DFT results

clean (100)-oriented TiN surface, reaction SiMe3(NMe2) → C5H14NSi* + H* (by C-H scission, with the H going to the surface's N; SiMe3(NMe2) = (dimethylamino)trimethylsilane), 1.16 nm² surface unit cell by r2SCAN+rVV10 -> partial charge of the reacting Ti atom at the transition state from Bader analysis 1.87 e, partial charge of the reacting N atom at the transition state from Bader analysis -1.74 e, partial charge of the reacting C atom at the transition state from Bader analysis -1.20 e, partial charge of the reacting H atom at the transition state from Bader analysis 0.35 e